Computed values

We ran r²SCAN+rVV10+SOC on the neutral La vacancy (V_La) in Sn4IrNi3La2 (P-4m2, tetragonal) (30-atom supercell) and found that its D(E) averaged from about 0.4 eV below to about 0.4 eV above E_F is 0.626 states/eV per atom.
When RhIr5Hf6 (P-1, triclinic) is calculated with HSEsol, the D(E) averaged from about 0.4 eV below to about 0.4 eV above E_F is 0.357 states/eV per atom.
We ran DFT-HSE06 on CdAg2SiSSe3(010) (Cm, monoclinic) (d_slab = 4.1 Å) and found that its theoretical energy gap is 2.8 eV.
We ran r²SCAN+D3(BJ)-ATM on Al3MgCa2 (R-3m, rhombohedral) and found that its D(E) averaged from about 0.4 eV below to about 0.4 eV above E_F is 0.491 states/eV per atom.
When a Te atom occupying a Si lattice site (Te_Si) in tribarium silicate (Ba3SiO5) (I4/mcm, tetragonal) (1 in every 4 substituted) is calculated with DFT-r2SCAN, the theoretical largest spacing between adjacent energy levels near the Fermi level is 2.730 eV and the theoretical HOMO-LUMO gap is 2.730 eV.
When Pd2B(010) (Pnnm, orthorhombic) (d_slab = 5.1 Å) is calculated with SG4 (remark: doubtful), the D(E) averaged from about 0.2 eV below to about 0.2 eV above E_F is 0.503 states/eV per atom.
When Sc2Pd3Au4 (C2/m) is calculated with mBEEF (remark: doubtful: it includes the strain energy of another functional's geometry), the formation energy is -0.8 eV/atom.
We ran r²SCAN+D3(BJ)-ATM on neutral vanadium on the W site in WV3Ta2 (R-3m, rhombohedral) (24-atom supercell) and found that its D(E) averaged from about 0.4 eV below to about 0.4 eV above E_F is 0.939 states/eV per atom.
We ran DFT-r2SCAN on the (10-10) surface of NiAgCu4 (P-3m1) (6.7 Å film) and found that its specific surface energy is 1.5 J/m2.
We ran DFT (LDA) on Ta4SeS11 (Pm) (remark: doubtful: it includes the strain energy of another functional's geometry) and found that its formation energy referenced to the P21/m phases of TaSe3 and TaS3 is -6.486 meV per atom.
When a C atom occupying an O lattice site (C_O) (site 1 of 2) in magnesium orthosilicate (Mg2SiO4) (P-3m1, trigonal) (1 in every 24 substituted) is calculated with DFT-r2SCAN, the lattice parameter a is 5.938 Å, the c-axis length is 4.857 Å, the average distance from the dopant site to its nearest neighbor is 1.771 Å and the per-atom volume change ΔV/V_0 is 1.628 %.
When a neutral Ge interstitial (Ge_i) in Ga2BaGe2 (Cmcm, orthorhombic) (vs. pure elements, 30 atoms/cell) is calculated with DFT-PBEsol, the defect formation energy is 1.5 eV.